Calculated properties

We ran GGA-PBEsol on orthorhombic Pd<sub>3</sub>P [Pnma, orthorhombic] and found that its frequency of the lowest-lying optic mode at the zone centre is 31 cm^-1, its maximum zone-center phonon frequency without the nonanalytic correction is 418 cm^-1 and its RMS phonon frequency is 202.1 cm^-1.
When Mg3MnS4 [P-43m] is calculated with r²SCAN, the frequency of the lowest-lying optic mode at the zone centre is 110 cm^-1.